{"compound": "gaseous MoOClBr", "system": "name: bromochlorooxomolybdenum", "method": "ωB97X-D3(BJ)", "zero-point energy [eV]": 0.138}
{"compound": "gaseous InMeEt⁺", "system": "singlet, cation of: ethyl(methyl)indium", "method": "ωB97X-D3(BJ)", "zero-point energy [eV]": 2.764}
{"compound": "gaseous As(O)H⁻", "system": "doublet, anion of: hydridooxoarsenic", "method": "ωB97X-D3(BJ)", "zero-point energy [eV]": 0.219}
{"compound": "gaseous Mo(CO)2(PF3)⁺", "system": "doublet, cation of: dicarbonyl(trifluorophosphine)molybdenum", "method": "ωB97X-D3(BJ)", "zero-point energy [eV]": 0.750}
{"compound": "gaseous Pt(MeCp)⁻", "system": "singlet, rearranged, anion of: (methylcyclopentadienyl)platinum", "method": "ωB97X-D3(BJ)", "zero-point energy [eV]": 2.979}
{"compound": "gaseous P(OEt)3", "system": "name: triethoxyphosphine", "method": "ωB97X-D3(BJ)", "zero-point energy [eV]": 5.874}
{"compound": "gaseous P(CF3)3", "system": "name: tris(trifluoromethyl)phosphine", "method": "ωB97X-D3(BJ)", "zero-point energy [eV]": 1.234}
{"compound": "gaseous BMe2(NEtMe)⁺", "system": "doublet, cation of: (ethylmethylamino)dimethylborane", "method": "ωB97X-D3(BJ)", "zero-point energy [eV]": 5.101}
{"compound": "gaseous SnMe2(OMe)", "system": "name: methoxodimethyltin", "method": "ωB97X-D3(BJ)", "zero-point energy [eV]": 3.079}
{"compound": "gaseous TaH2F3⁻", "system": "doublet, anion of: trifluorodihydridotantalum", "method": "ωB97X-D3(BJ)", "zero-point energy [eV]": 0.485, "lowest harmonic wavenumber [cm-1]": 80, "highest harmonic wavenumber [cm-1]": 1766}
{"compound": "gaseous ScEtCl2⁺", "system": "doublet, cation of: dichloro(ethyl)scandium", "method": "ωB97X-D3(BJ)", "zero-point energy [eV]": 1.758}
{"compound": "gaseous Mo(PF3)3⁻", "system": "doublet, anion of: tris(trifluorophosphine)molybdenum", "method": "ωB97X-D3(BJ)", "zero-point energy [eV]": 0.841}
{"compound": "gaseous Zn(OiPr)⁻", "system": "singlet, anion of: isopropoxozinc", "method": "ωB97X-D3(BJ)", "zero-point energy [eV]": 2.610}
{"compound": "gaseous toluene⁺", "system": "doublet, cation of: toluene", "method": "ωB97X-D3(BJ)", "zero-point energy [eV]": 3.461}
{"compound": "gaseous WCl5(AsH3)", "system": "name: (arsine)pentachlorotungsten", "method": "ωB97X-D3(BJ)", "zero-point energy [eV]": 0.886}
{"compound": "gaseous SiH2(nPr)", "system": "name: dihydrido(propyl)silicon", "method": "ωB97X-D3(BJ)", "zero-point energy [eV]": 2.991}
{"compound": "gaseous Ge(allyl)2⁺", "system": "doublet, cation of: bis(allyl)germanium", "method": "ωB97X-D3(BJ)", "zero-point energy [eV]": 3.837}
{"compound": "gaseous LaH(OMe)2⁻", "system": "doublet, anion of: hydridodimethoxolanthanum", "method": "ωB97X-D3(BJ)", "zero-point energy [eV]": 2.298}
{"compound": "gaseous RuF2(CO)2⁻", "system": "doublet, anion of: dicarbonyldifluororuthenium", "method": "ωB97X-D3(BJ)", "zero-point energy [eV]": 0.558, "lowest harmonic wavenumber [cm-1]": 56, "highest harmonic wavenumber [cm-1]": 2084}
{"compound": "gaseous Si(OH)(OEt)2⁻", "system": "singlet, anion of: diethoxo(hydroxo)silicon", "method": "ωB97X-D3(BJ)", "zero-point energy [eV]": 4.219}
{"compound": "gaseous InHI⁺", "system": "singlet, cation of: hydridoiodoindium", "method": "ωB97X-D3(BJ)", "zero-point energy [eV]": 0.195}
{"compound": "gaseous NiF(OH)⁺", "system": "quartet, cation of: fluoro(hydroxo)nickel", "method": "ωB97X-D3(BJ)", "zero-point energy [eV]": 0.353}
{"compound": "gaseous Mg(OAc)", "system": "name: (acetato)magnesium", "method": "ωB97X-D3(BJ)", "zero-point energy [eV]": 1.404, "lowest harmonic wavenumber [cm-1]": 36, "highest harmonic wavenumber [cm-1]": 3195}
{"compound": "gaseous Ru(CO)4(PH3)⁺", "system": "doublet, cation of: tetracarbonyl(phosphine)ruthenium", "method": "ωB97X-D3(BJ)", "zero-point energy [eV]": 1.696}
{"compound": "gaseous SnCl2(SMe2)", "system": "name: dichloro(dimethyl sulfide)tin", "method": "ωB97X-D3(BJ)", "zero-point energy [eV]": 2.192}
{"compound": "gaseous MgBr⁻", "system": "singlet, anion of: magnesium monobromide", "method": "ωB97X-D3(BJ)", "zero-point energy [eV]": 0.015, "harmonic wavenumber [cm-1]": 246}
{"compound": "gaseous Te(SH)2⁺", "system": "doublet, cation of: bis(sulfanyl)tellurium", "method": "ωB97X-D3(BJ)", "zero-point energy [eV]": 0.524, "lowest harmonic wavenumber [cm-1]": 130, "highest harmonic wavenumber [cm-1]": 2719}
{"compound": "gaseous RuH(PF3)2", "system": "name: hydridobis(trifluorophosphine)ruthenium", "method": "ωB97X-D3(BJ)", "zero-point energy [eV]": 0.799}
{"compound": "gaseous Ru(CO)4(NCMe)", "system": "name: (acetonitrile)tetracarbonylruthenium", "method": "ωB97X-D3(BJ)", "zero-point energy [eV]": 2.200}
{"compound": "gaseous CBrI2⁻", "system": "singlet, anion of: bromodiiodomethyl radical", "method": "ωB97X-D3(BJ)", "zero-point energy [eV]": 0.114}
{"compound": "gaseous Si(vinyl)F2⁻", "system": "singlet, anion of: difluoro(vinyl)silicon", "method": "ωB97X-D3(BJ)", "zero-point energy [eV]": 1.262, "lowest harmonic wavenumber [cm-1]": 48, "highest harmonic wavenumber [cm-1]": 3156}
{"compound": "gaseous BFI2⁻", "system": "doublet, anion of: fluorodiiodoborane", "method": "ωB97X-D3(BJ)", "zero-point energy [eV]": 0.162}